First-principles data

Calculations on Li2PdH4 [I4/mmm] (+3% biaxial strain in the (001) plane, other dimensions held) with DFT (PBEsol) yield a ΔE vs. the undeformed cell of 4.052 meV per atom and a ⟨σ∥⟩ (tension positive) of 2.573 GPa.